Sc2GeS5(010) (space group Imm2); r²SCAN (remark: may be polar); specific surface energy 1.2 J m-2
Sr4La5C18(001) (space group P4/mmm); r²SCAN; specific surface energy 0.6 J m-2
HfRhBi(102) (space group Pnma); r2SCAN+rVV10; specific surface energy 1.2 J m-2
HfZr2N4(311) (space group Fd-3m); r²SCAN; specific surface energy 2.0 J m-2
Cs2ZrTe3(110) (space group P21/c); r²SCAN; specific surface energy 0.2 J m-2
Ag2BiNi2(AsO4)3(100) (space group I41/acd); r2SCAN+U (remark: may be polar); specific surface energy 0.8 J m-2
CsFe2As2(001) (space group I4/mmm); r²SCAN (remark: may be polar); specific surface energy 0.7 J m-2
FeAsP(110) (space group Pmn21), non-spin-polarized; r²SCAN; specific surface energy 1.5 J m-2
wurtzite AlN (space group P63mc), (11-20) surface; r²SCAN; specific surface energy 2.5 J m-2
HgCdTe2(101) (space group I-42d); r²SCAN; specific surface energy 0.3 J m-2
Sr2PbTiO6(211) (space group P21/c); r²SCAN; specific surface energy 1.1 J m-2
K2GeH3(01-13) (space group P3m1); r²SCAN (remark: perhaps lowered by a distortion); specific surface energy 0.1 J m-2
SmNiH3(111) (space group Cmcm); r²SCAN; specific surface energy 1.0 J m-2
BaBe2As2(105) (space group I4/mmm); r2SCAN+rVV10; specific surface energy 0.8 J m-2
Ag2Ge2Sb2Se5S(001) (space group Pc); r²SCAN (remark: perhaps lowered by a distortion); specific surface energy 0.2 J m-2
NdSmO3(10-14) (space group R-3); r2SCAN+rVV10 (remark: perhaps lowered by a distortion); specific surface energy 1.3 J m-2